DFT results

Calculations on Pca2₁ ZrO$_2$:N (3.12% anion-site substitution, 1.56% of O sites vacant for charge compensation) (lattice-matched to the (111) plane of the polar phase at +2% biaxial strain, in its own lowest-energy orientation, Zr$_{32}$O$_{61}$N$_2$ supercell) with r2SCAN+rVV10 (remark: not checked against measurements) yield a ΔE vs. polar Pca21 film of 0.0 meV per formula unit.
With ωB97M-V/SMD//B3LYP-D4, we obtain for the aqueous oxidation of the Si-H bond of Si(OH)-H on an edge of a ten-atom cage cut from silicon and capped with H, as on a (100) face (a cluster model of silicon) by H2O2 with F⁻ (3 extra explicit water molecules, etchant 1 M with components pre-complexed, non-lowest alternative, multi-step oxidation) (remark: this method missed its lab check; probably too high, as this functional overestimates saddles with a long O-O bond) a Δ‡G at 25 °C (greatest increase from the reactants or any preceding local minimum) of 103.1 kJ mol⁻¹.
Calculations on the Ta_Si substitutional defect at the coincidence-site-lattice interface of Si-terminated CoSi$_2$(111) with β-phase Si$_3$N$_4$(0001) (minimum-energy site, areal solute density 1/0.49 nm⁻², commensurate 4:1 surface cells, θ = 0°, ε(Si$_3$N$_4$) = -1.2%, -1.2%) with DFT (r2SCAN) (remark: an idealized interface, with no sites tried inside the Si3N4) yield a r$_{min}$(Ta–N) measured from the solute of 1.96 Å, a r$_{min}$(Ta–Co) measured from the solute of 2.36 Å, a r$_{min}$(Ta–Si) measured from the solute of 2.60 Å, a Ta solute charge from Bader analysis of 1.60 e, a Hirshfeld spin moment of the Ta solute of 0.00 μ_B and a volume of the Voronoi polyhedron around the Ta solute of 14.7 Å³.
Calculations on an O atom (neighbours In at 2.05 Å (which has 5 O), In at 2.13 Å (4 O), In at 2.19 Å (5 O); 3.24 Å from the defect) at an O vacancy (charge 0; the missing O was bonded to 3 In and 1 Zn; nearest metals In at 2.0 Å, In at 2.1 Å, In at 2.5 Å, Zn at 2.8 Å and In at 3.0 Å) in amorphous In-Zn-O with In:Zn = 2:1 with LAK on r2SCAN geometries (remark: such values missed their lab check; a learned potential made the glass; it may ionize in a larger cell) yield a C_Q(¹⁷O) of 3.93 MHz and a quadrupole asymmetry parameter η of 0.40.
With RPBE on rescaled r2SCAN geometries, we obtain for the Cl$_{i}$ defect in orthorhombic TiSi$_2$ (titanium disilicide) [Cmcm, orthorhombic] (most favorable site, Cl coordination: 4 Si + 3 Ti, host Si off-lattice, referenced to HCl with H$_2$ as product) (remark: not checked against measurements) a solution energy without ZPE correction of 6.84 eV and an E$_{sol}$ incl. r2SCAN ZPE of 6.86 eV.
Calculations on an O atom (neighbours Ga at 1.82 Å (which has 4 O), Zn at 1.92 Å (4 O), In at 2.15 Å (5 O); 2.73 Å from the defect) at an O vacancy with one H 2.3 Å away (charge -1; as H on metal; the missing O was bonded to 1 Ga and 3 Zn; the metals nearest to the vacant site are Ga at 1.5 Å, Zn at 1.7 Å, Zn at 1.7 Å, Zn at 2.6 Å and In at 3.4 Å) in amorphous In-Ga-Zn-O (In:Ga:Zn = 1:3:6) with LAK ΔSCF on r2SCAN geometries (remark: not checked against measurements; a learned potential made the glass; metals trap two of the electrons, and in HSE06 such forms are almost never as stable as charge +1; without the cell's charged background, about 0.2 eV higher per unit of positive charge) yield an O 1s core-level shift (CLS) from the mean O binding energy in the pristine film of -0.32 eV.
Calculations on H atom transfer from adsorbed HCO to the Al-terminated Ni$_2$Al$_3$(10-11) surface, leaving CO* with optB88-vdW//rev-vdW-DF2 (remark: the same calculation in rev-vdW-DF2 missed its lab check; a much lower path may exist) yield an activation energy from the adsorbed reactant of 1.77 eV.
Calculations on a Co atom (in C6H5CoO; bonded to 6 C, and to Ti of the surface) of the adsorbed product of the step CoCp(CO)2 → Co(C5H5)(CO)* + CO* on bare TiN(100) (coverage 0.86 per nm²) with PBEsol ΔSCF on r2SCAN+rVV10 geometries (remark: not checked against measurements; the product may have lower forms; less sure for a transition metal in a compound) yield a core-level Co 2p3/2 binding-energy shift (relative to Co bonded to 7 C in gaseous CoCp(CO)2, after adding the adsorbate-free surface's work function) of -4.79 eV.
With r2SCAN+rVV10, we obtain for the etch step Cl(g) → Cl (on its neighbour Si), with none of the surface's bonds parted (the first reaction of Cl• near the Si-Si back bond of (*O)(*Si)(*SiCl)SiCl; O inserted in one of its back bonds) on Si(100)-(2×1), with one Cl on each dimer atom (1.18 nm² cell) (remark: this method missed its lab check on barriers; another bond may react more easily; its electronic state is in doubt; semilocal DFT tends to lower or remove radicals' barriers; the etchant has already bound at the start; the path was followed in a higher electronic state; the saddle may be that of another motion; without the halogen atom's spin-orbit coupling) a transition-state energy vs. reactants at infinite separation of -1.39 eV.
With PBEsol on r2SCAN geometries, we obtain for a single interstitial Ni atom in a-Si$_2$N$_2$O (total charge 0, sample mean over the set of cells) (remark: not checked against measurements; a learned potential made the glass) a migration barrier over 10 Å from the lowest-energy site of 2.30 eV.
Calculations on the (V$_{Ca}$ + Y$_{Ca}$) complex in α-calcium fluoride (charge -1, atom: Y with 8 F at 2.18 to 2.32 Å, part of the defect) with PBEsol ΔSCF on r2SCAN geometries (remark: such values missed their lab check, which had only other elements) yield a ΔE$_B$(Y 3d) relative to Y_Ca (q = +1) of -1.07 eV.
With harmonic transition-state theory on RPBE//rev-vdW-DF2, we obtain for the surface reaction Si$_3$H$_8$* → SiH$_3$SiHSiH$_3$* + H* over CoSi(100) (Co/Si termination) at an iPr-amd coverage of 1.3 per nm² (1.56 nm² cell, iPr-amd: N,N'-diisopropylacetamidinate) (remark: an adsorbate has partly split; an adsorbed state may be short-lived; it may split as it lands) a decadic logarithm of the forward rate coefficient in s⁻¹ at 200 °C of 10.7, a decadic logarithm of the forward rate coefficient in s⁻¹ at 300 °C of 11.1 and a decadic logarithm of the forward rate coefficient in s⁻¹ at 400 °C of 11.5.
With HSE06 on r2SCAN geometries, we obtain for an O atom (bonded to 2 Ga and 1 Zn; 3.49 Å from the defect) at interstitial H (charge +1; as a hydroxyl; nearest metals Zn at 2.4 Å, Zn at 2.5 Å, Ga at 2.6 Å, Zn at 2.7 Å and Ga at 3.0 Å) in amorphous Ga-Zn-O with Ga:Zn = 2:1 (remark: such values missed their lab check; a learned potential made the glass; includes a lasting rearrangement of the glass) a C_Q(¹⁷O) of 5.74 MHz.
Calculations on the reaction Co(acac)3* → Co(CH3C(O)CHC(CH2)O)(acac)2* + H* on Co(0001) (acac: acetylacetonate) with RPBE//rev-vdW-DF2 (remark: close to its periodic image, so may depend on the cell's size; the barrier may be far too high, as the path may not begin at the reactant's lowest pose; it probably has a faster way to split; the reactant is unbound in this method, so this means little) yield an activation energy from the adsorbed reactant of 0.85 eV.
With HSE06 on r2SCAN geometries, we obtain for an O atom (bonded to 2 Ga and 1 Zn; 3.89 Å from the defect) at interstitial H (charge -1; as a hydroxyl; nearest metals Zn at 2.4 Å, Ga at 2.6 Å, Zn at 2.6 Å, Ga at 2.6 Å and Zn at 3.0 Å) in amorphous Ga-Zn-O with Ga:Zn = 1:2 (remark: such values missed their lab check; a learned potential made the glass; metals trap two of the electrons, and in HSE06 such forms are almost never as stable as charge +1) a C_Q(¹⁷O) of 5.09 MHz.
With r2SCAN with a full core hole, we obtain for an O atom (neighbours Zn at 1.95 Å (which has 4 O), Zn at 2.02 Å (4 O), Zn at 2.02 Å (4 O), Zn at 2.07 Å (4 O)) in amorphous Ga-Zn-O with Ga:Zn = 1:5 (quenched sample no. 1, free of defects, convolved with a 1 eV broadening function, energies calibrated on the observed peak of ZnO) (remark: such values missed their lab check; a learned potential made the glass) an E$_{onset}$ (O K-edge, σ = 0.25 Mb) of 532.10 eV, a centroid energy of the O K-edge absorption spectrum between 528 and 548 eV of 538.47 eV, a X-ray absorption peak energy E$_p$ (O K edge, 1st of 3 peaks) of 534.1 eV, an O K-edge XAS peak position (peak 2 of 3) of 537.4 eV and an E$_{peak}$ (O K-edge absorption, peak 3 of 3) of 544.0 eV.
With rev-vdW-DF2, we obtain for subsurface P interstitial at the Si-terminated PtSi(011) surface (cell axes with b < a < c, 1.3 P/nm², most stable site within the top 2.37 Å) (remark: this method missed its lab check on pure metals; metastable, as a structure with a displaced host atom lies over 1 eV lower) an energy of absorption per P atom from PH$_3$ gas with release of 3/2 H$_2$ gas (negative if exothermic) of 2.22 eV and an E$_{rel}$ with respect to P_ads of 2.50 eV.
Calculations on Sb at the Mo(110)/β-Si$_3$N$_4$(0001) coincidence interface (1.05 nm² of interface per solute atom, surface cell ratio 15:2, relative rotation 19.5°, residual Si$_3$N$_4$ strain 3.6% / 1.5%) with RPBE (remark: the same calculation in r2SCAN missed its lab check; an idealized interface, with no sites tried inside the Si3N4; the fracture surfaces are metastable) yield a Rice-Wang ΔW$_{sep}$ per solute, solute retained on the cleaved Mo surface (< 0 embrittling) of -1.28 eV.
Calculations on diffusion of the pair of substitutional S and a vacancy on Si sites along the coincidence interface of tetragonal MoSi2(110) with Ru(0001) (heterointerface cell of 7:19 surface cells at 4.2°, Ru lattice strained to fit by 1.6% and 1.3%) with DFT (r2SCAN) (remark: this method missed its lab check; an idealized interface) yield a ΔE$_{seg}$ (reference: same defect in bulk MoSi$_2$, negative = segregation favored) of -1.00 eV.
With rev-vdW-DF2, we obtain for an ordered monolayer of the carboxylic acid C9H18O2 (R-COOH → RCOO* + ½ H2, R = octyl) on clean Rh(111) (packing density 4.6 molecules/nm², 2 per supercell) (remark: this kind of calculation missed its lab check; such tilts were far too large) an average angle between the molecular tails and the surface normal of 39.5 °.
With r2SCAN+rVV10//rev-vdW-DF2, we obtain for the SiH$_4$* → SiH$_3$* + H* step on Si-terminated CoSi$_2$(111) at a PF$_3$ precoverage of 1.8 nm⁻² (lateral cell area: 1.12 nm²) (remark: not checked against measurements) a reaction energy for separately adsorbed reactants and products of -1.23 eV.
Calculations on an F atom (in F4W; bonded to W) of the adsorbed product of the step WF5* → WF4* + F* (earlier: WF6 dissociates at its bond to F) on bare Al(111) (coverage 0.91 per nm²) with PBEsol ΔSCF on r2SCAN+rVV10 geometries (remark: not checked against measurements; not fully relaxed in its magnetic state; may be in another magnetic state; the product may have lower forms) yield a F 1s binding energy shift relative to F bonded to W in gas-phase WF$_6$ (work function of the adsorbate-free surface added) of -4.70 eV.
With optB86b-vdW on r2SCAN geometries, we obtain for Be diffusion by exchange with a vacancy in tetragonal TiAlN$_2$ [I4$_1$/amd, tetragonal] (ordered alloy, substitutional on the N site, paired with a N vacancy) (remark: not checked against measurements; activation energies built on it missed their lab check) an energy barrier for migration parallel to [010] of 2.16 eV, an upper bound on the barrier to 3D long-range migration, E$_m$ of 2.17 eV and a highest transition-state energy among the impurity hops, referenced to the ground-state impurity–vacancy complex of 1.30 eV.
Calculations on the F dopant at the O site of amorphous In-Zn-O with cation ratio In:Zn = 1:1 with DFT (r2SCAN) (remark: a learned potential made the glass; not checked against measurements; the sites that gave a value needn't be typical; some of the neutral vacancies are shallow in r2SCAN, and may ionise in a larger cell) yield a standard deviation over sites of the Fermi level, counted upwards from the conduction band minimum, at which the ion takes two electrons and parts into a neutral O vacancy and a distant ion (charge +1) of 0.20 eV.
With r2SCAN+rVV10, we obtain for the etch step CHF3(g) → CHF (on 1 Ni) + 2 F (each on 1 Al) (CHF3 breaking its C-F bond) on clean NiAl(110) surface (A = 0.92 nm² per surface cell) (remark: its electronic state is in doubt) a zero-point energy correction to the activation barrier, relative to the adsorbed state of -0.12 eV and a ΔZPE of the transition state relative to the separated reactants of -0.12 eV.
Calculations on an O atom (bonded to 2 In and 1 Ga; 3.29 Å from the defect) at an O vacancy holding one H (charge -1; as H on metal; the missing O was bonded to 2 In and 2 Ga; nearest metals In at 1.6 Å, In at 2.1 Å, Ga at 2.2 Å, Ga at 2.3 Å and Zn at 3.4 Å) in amorphous In-Ga-Zn-O (In:Ga:Zn = 2:3:1) with DFT (r2SCAN) (remark: not checked against measurements; a learned potential made the glass; metals trap two of the electrons, and in HSE06 such forms are almost never as stable as charge +1; without the cell's charged background, about 0.2 eV higher per unit of positive charge; with the core hole its sign may differ) yield an O 1s XPS binding energy shift (initial-state approximation) referenced to the mean of all O sites in the defect-free film of 0.02 eV and an initial-state oxygen 1s core-electron binding energy minus that of the same atom without the defect of -0.28 eV.
With rev-vdW-DF2, we obtain for adsorbed SiH$_3$SiH$_2$ on Me-amd-precovered (1.9 nm⁻²) Ni/Si-terminated NiSi(111) (1.54 nm² cell, Me-amd: N,N'-dimethylacetamidinate) (remark: the layer rearranges into a higher form than its reference, and a lower one may exist; the search may have missed a lower arrangement of the layer) a shortest bond between an Si atom of the adsorbate and an Si atom of the surface of 2.35 Å, a maximum Si-H bond length within the adsorbate of 1.51 Å and a Si–Si bond length in the adsorbate of 2.36 Å.
With DD-r2SCAN, we obtain for the (N$_{i}$ + Ti$_{Hf}$) complex in monoclinic hafnia (total spin moment of 1 μB in the 0 charge state and 0 μB in the -1 charge state) (remark: one charge is never the lowest (negative U); such values missed their lab check) a Franck–Condon relaxation energy in charge state 0 after a vertical transition from charge state -1 of 1.53 eV, a Huang–Rhys factor in charge state 0, starting from the geometry of charge state -1 of 45, an effective mode energy in charge state 0, one-dimensional 0/-1 configuration coordinate of 30 meV, a Franck–Condon relaxation energy in charge state -1 after a vertical transition from charge state 0 of 1.60 eV, a Huang–Rhys factor in charge state -1, starting from the geometry of charge state 0 of 41 and an effective mode energy in charge state -1, one-dimensional 0/-1 configuration coordinate of 35 meV.
With harmonic transition-state theory on optB88-vdW//rev-vdW-DF2, we obtain for the reaction Al(CH3)2Cl* → Al(CH3)Cl* + CH3* on Al-terminated RuAl(100) precovered with 1.9 chd per nm² (1.61 nm² cell, chd: 1,3-cyclohexadiene) (remark: the same calculation in rev-vdW-DF2 missed its lab check on clean surfaces' barriers; may be too fast, as any rise to the separated fragments isn't counted) a decadic logarithm of the forward rate coefficient in s⁻¹ at 200 °C of 4.0, a decadic logarithm of the forward rate coefficient in s⁻¹ at 300 °C of 5.6, a decadic logarithm of the forward rate coefficient in s⁻¹ at 400 °C of 6.8 and a log10 of the reactive uptake coefficient at 300 °C, excluding site blocking by the layer of 0.0.
Calculations on one S atom on free-standing monolayer 1H-MoS2 with O in place of one S of the upper face with r2SCAN+rVV10 (remark: not checked against measurements) yield a further energy gain over its best ordinary site (at a site where it displaces an atom of the sheet, at coarser settings) of 0.34 eV.
Calculations on tetragonal HfO$_2$:Sc,V (P42/nmc, 9.38% Sc and 9.38% V relative to all cations) (zero stress, one Hf$_{26}$Sc$_3$V$_3$O$_{64}$ special quasirandom structure (SQS)) with hybrid DFT (HSE06) (remark: not checked against measurements; the tetragonal cell is distorted, and is tetragonal only on average) yield a calculated VBM–CBM gap (counting any defect levels) of 3.8 eV.
With DFT (r2SCAN), we obtain for an O atom (neighbours Ga at 1.84 Å (which has 2 O), Ga at 1.86 Å (4 O), In at 2.15 Å (6 O); 2.94 Å from the defect) at an O vacancy holding one H (charge 0; as H on metal; the missing O was bonded to 3 In and 1 Ga; nearest metals Ga at 1.7 Å, In at 2.2 Å, In at 2.7 Å, In at 2.8 Å and Ga at 3.5 Å) in amorphous In-Ga-O with In:Ga = 1:1 (remark: a learned potential made the glass; this form is never the stable one in HSE06) a s-orbital spin population in the atom's PAW sphere of 0.008 electrons and a p-electron spin moment of the atom within its PAW sphere of 0.046 electrons.